- Na2HgSiS4 in I-4, #82: r2SCAN+rVV10 electron density of states mass 0.36 m_e, effective density of conduction states at 300 K 5.4e+18 per cm³, distance to the next conduction band 1.47 eV, hole mass 1.7 m_e, hole density of states mass 2.8 m_e, effective density of valence states at 300 K 1.2e+20 per cm³
- Eu3(BO3)2F3 in C2/c, #15: r²SCAN electron density of states mass 18 m_e, effective density of conduction states at 300 K 2e+21 per cm³, distance to the next conduction band of its spin 0.00 eV, distance to the conduction bottom of the other spin 3.87 eV, hole mass 19 m_e, hole density of states mass 15 m_e
- Sr2PO3N in Pnma: r²SCAN electron density of states mass 0.50 m_e, effective density of conduction states at 300 K 8.9e+18 per cm³, distance to the next conduction band 0.43 eV, hole mass 1.5 m_e, hole density of states mass 4.2 m_e, effective density of valence states at 300 K 2.2e+20 per cm³
- CrTi3Sn2(PO4)6 in R3, #146: r2SCAN+U electron density of states mass 16 m_e, effective density of conduction states at 300 K 1.6e+21 per cm³, distance to the next conduction band of its spin 0.19 eV, distance to the conduction bottom of the other spin 0.26 eV, hole density of states mass 17 m_e, effective density of valence states at 300 K 1.8e+21 per cm³
- pyrochlore La2Sn2O7: r²SCAN electron density of states mass 0.36 m_e, effective density of conduction states at 300 K 5.5e+18 per cm³, distance to the next conduction band 1.67 eV, hole mass 2.0 m_e, hole density of states mass 4.3 m_e, effective density of valence states at 300 K 2.3e+20 per cm³
- Rb2LaCeO4 in P2/m: r2SCAN+U electron density of states mass 0.93 m_e, effective density of conduction states at 300 K 2.2e+19 per cm³, distance to the next conduction band of its spin 0.06 eV, hole density of states mass 26 m_e, effective density of valence states at 300 K 3.4e+21 per cm³, distance to the next valence band of its spin 2.80 eV
- Tb2TeS2 in Immm: r2SCAN+rVV10 electron density of states mass 0.57 m_e, effective density of conduction states at 300 K 1.1e+19 per cm³, distance to the next conduction band 0.49 eV, hole mass 0.49 m_e, hole density of states mass 0.67 m_e, effective density of valence states at 300 K 1.4e+19 per cm³
- Co2InBr8 in C2/m, #12: r2SCAN+U+rVV10 electron density of states mass 5.8 m_e, effective density of conduction states at 300 K 3.5e+20 per cm³, distance to the next conduction band of its spin 2.24 eV, hole mass 1.7 m_e, hole density of states mass 3.5 m_e, effective density of valence states at 300 K 1.6e+20 per cm³